Simulation summary

compound & space group & method & result & measured \\
\hline
Mg2STe & P3m1 & DFT (r2SCAN) & lattice constant a 4.286 Å; lattice constant c 6.975 Å; density 3.117 g/cm³; mean distance to the nearest neighbour 2.537 Å; shortest distance from Mg to another atom 2.441 Å & - \\
BeNaAs & P4/nmm & DFT (r2SCAN) & lattice constant a 3.889 Å; lattice constant c 6.825 Å; density 3.439 g/cm³; mean distance to the nearest neighbour 2.553 Å & BeNaAs (Ni2In type, P63/mmc): density = 3.16 g/cm³ (directly measured density) \\